crystal	symmetry	case	method	calculated band gap [eV]
Co9GaB8	Cmcm	no spin	r2SCAN meta-GGA	0.00